DFT results

Calculations on Pd₃Au (space group I4/mmm) (-1.5% biaxial strain in the (100) plane) with r²SCAN+D3(BJ) yield a volume of 15 Å³ per atom.
With DFT-HSE06, we obtain for SnGeSi₆ (space group Cm) a computed smallest direct gap of 1.097 eV.
With DFT-PBEsol, we obtain for Mg₃HgTe₄ (space group P-43m) a formation energy of -0.6 eV per atom.
Calculations on Nb3Ta2Mo2 (space group R-3m) with DFT-r2SCAN yield a computed band gap of 0.0 eV.
With DFT-HSE06, we obtain for InGa₅Sb₆ (space group P3m1) a computed band gap of 0.4 eV.
With DFT-r2SCAN, we obtain for TiPtPd2 (space group Cmcm) a density of 12.73 g/cm³, a mean distance to the nearest neighbour of 2.723 Å, a lattice constant a of 5.506 Å, a lattice constant b of 9.641 Å, a lattice constant c of 4.480 Å and a mean distance from the Pd site to its 12 nearest neighbours of 2.762 Å.
With DFT-r2SCAN, we obtain for CaBiS2Br (space group C2/m) a computed smallest direct gap of 2.468 eV.
With DFT-HSE06, we obtain for Ta₂Ru₂RhCo₃ (space group C2/m) a volume of 13 Å³ per atom.
With DFT (LDA), we obtain for ScCo₂BSi (space group I4mm) a volume of 11 Å³ per atom.
With DFT-HSE06, we obtain for Mg₂RuH₆ (space group Fm-3m) (remark: doubtful: it includes the strain energy of another functional's geometry) a formation energy of -0.4 eV per atom.
Calculations on Zr₂AlIn (space group Pmmm) with DFT-HSE06 yield a transverse speed of sound in a polycrystal of 3.005 km/s and an elastic Debye temperature of 363.3 K.
Calculations on CuSbN₂ (space group I-42d) with DFT-PBEsol yield a shear modulus (Hill average) of 41.54 GPa, a Young's modulus (Hill average) of 113.7 GPa, an elastic constant C11 of 167.5 GPa, an elastic constant C12 of 124.0 GPa, an elastic constant C13 of 127.8 GPa and an elastic constant C33 of 204.7 GPa.
With r²SCAN+SOC, we obtain for GaAl₃N₂As₂ (space group P3m1) a density of states within about 0.2 eV of the Fermi level of 0.069 states/eV per atom.
Calculations on Y₂B (space group R-3m) with PET-OMat-S (machine-learned potential) (remark: without LO-TO splitting) yield a highest zone-center phonon of 386 cm⁻¹.
With DFT-HSE06, we obtain for Sr₃VPO₈ (space group R3m) (at 2.5 GPa) a computed band gap of 5.7 eV.
Calculations on H2CdO2 (space group Cm) with DFT-r2SCAN yield a mean distance from Cd to its 6 nearest neighbours of 2.330 Å.
With DFT-PBEsol, we obtain for GeTe₃ (space group P4/mmm) a formation energy of 0.0 eV per atom.
With DFT-PBEsol, we obtain for In₃Al₂P₄As (space group Imm2) (remark: without LO-TO splitting) a highest zone-center phonon of 416 cm⁻¹.
Calculations on Ba₄AsBiO (space group I4mm) (on the lattice of Ba4SbBiO) with r²SCAN0 yield a computed band gap of 2.1 eV.
With DFT-HSE06, we obtain for V₂Sn (space group I4/mmm) (+2% biaxial strain in the (100) plane, other dimensions held) a density of states within about 0.2 eV of the Fermi level of 0.438 states/eV per atom, a mean Fermi velocity of 4.524 10⁵ m/s, an energy relative to the unstrained cell of 13.42 meV/atom and a mean in-plane stress, positive in tension of 6.709 GPa.
Calculations on Ba₂N₂H (space group C2/c) (+2% biaxial strain in the (001) plane, other dimensions held) with SevenNet-0 (machine-learned potential) yield a lowest optical phonon at the zone centre (negative if imaginary) of 61.59 cm⁻¹.
With r²SCAN+D3(BJ), we obtain for Li₂ZrGeN₂O₂ (space group Pmm2) (remark: doubtful) a hole mass (harmonic mean over directions) of 0.787 m_e.
Calculations on In₃GaSb₄ (space group R-3m) with DFT-PBEsol yield a bulk modulus of 58 GPa.
With DFT-PBEsol, we obtain for WMoTaC3 (space group P-6) a density of states within about 0.2 eV of the Fermi level of 0.388 states/eV per atom, a shear modulus (Hill average) of 228.6 GPa, a Young's modulus (Hill average) of 566.3 GPa, an elastic constant C11 of 622.7 GPa, an elastic constant C12 of 225.8 GPa and an elastic constant C13 of 173.8 GPa.